First-principles data

r²SCAN run on Ba3Ga2ZrO8 [P-3m1, No. 164] finished: formation energy per atom = -2.89 eV/atom
r²SCAN run on EuBi2O4At [P4/mmm, No. 123] finished: formation energy per atom = -1.83 eV/atom
r²SCAN+rVV10 run on Rb3TaPo3Se [R3m, No. 160] finished: formation energy per atom = -0.85 eV/atom
r²SCAN run on Na2BeF4 (sodium tetrafluoroberyllate) [P21/c, No. 14] finished: formation energy per atom = -3.25 eV/atom
r²SCAN run on Cs3HfF7 [Cm, No. 8] finished: formation energy per atom = -3.56 eV/atom
r²SCAN run on Sc2FePt3Si4 [P-4m2, No. 115] finished: formation energy per atom = -0.91 eV/atom
r²SCAN run on Zr3AuAl3Si2 [P-62m, No. 189] finished: formation energy per atom = -0.67 eV/atom
r²SCAN run on Cu3Ag [P-1, No. 2] finished: formation energy per atom = 0.10 eV/atom
r²SCAN run on Mg2Pd3Zn [Cmmm] finished: formation energy per atom = -0.68 eV/atom
r²SCAN run on BiOs2O6 [C2/c] finished: formation energy per atom = -1.19 eV/atom
r²SCAN run on Ag2Zn3Ga [P-1, No. 2] finished: formation energy per atom = 0.00 eV/atom
r²SCAN run on HfRh3Ga2 [P-3m1, No. 164] finished: formation energy per atom = -0.86 eV/atom